{"compound": "amorphous InGaZnO4", "system": "O atom (of a hydroxyl; neighbours In at 2.23 Å (which has 5 O), In at 2.28 Å (6 O), In at 2.52 Å (6 O); H at 0.974 Å; 0.97 Å from the defect) at interstitial H (charge +1; as a hydroxyl; nearest metals In at 2.4 Å, In at 2.6 Å, Ga at 2.9 Å, In at 3.0 Å and Ga at 3.1 Å)", "method": "LAK with a full core hole on r²SCAN geometries", "remark": "such values missed their lab check; a learned potential made the glass", "shift of the onset of the O K-edge absorption (relative to the same atom without the defect) [eV]": 1.94, "shift of the centroid of the O K-edge absorption (relative to the same atom without the defect) [eV]": 0.69}